Ni6Si6Zr (space group P6/mmm) / MACE-MPA-0 (machine-learned potential) / shear modulus (Hill average): 107.5 GPa / Young's modulus (Hill average): 269.5 GPa / elastic constant C11: 293.8 GPa / elastic constant C12: 105.2 GPa / elastic constant C13: 88.38 GPa / elastic constant C33: 535.7 GPa
Pt2ZnAu (space group C2/c) / PET-OMAD-S (machine-learned potential) / shear modulus (Hill average): 37.97 GPa / Young's modulus (Hill average): 107.1 GPa / highest zone-centre vibration of the computed cell: 179.2 cm⁻¹ / energy of mixing from PtZn and PtAu in the Pmmn structure: -7.782 meV/atom / Poisson's ratio (Hill average): 0.411 / longitudinal speed of sound in a polycrystal: 3.736 km/s
AgBa4Hf2Li3S10 (space group P1) / PET-OMat-S+D3(BJ) (machine-learned potential) / shear modulus (Hill average): 23.54 GPa / Young's modulus (Hill average): 60.04 GPa / highest zone-centre vibration of the computed cell: 467.4 cm⁻¹ / Poisson's ratio (Hill average): 0.275 / longitudinal speed of sound in a polycrystal: 3.938 km/s / transverse speed of sound in a polycrystal: 2.193 km/s
Ga3Nb4V (space group I4/mcm) / MACE-MPA-0 (machine-learned potential) / shear modulus (Hill average): 81.29 GPa / Young's modulus (Hill average): 210.5 GPa / elastic constant C11: 291.6 GPa / elastic constant C12: 122.7 GPa / elastic constant C13: 104.1 GPa / elastic constant C33: 292.8 GPa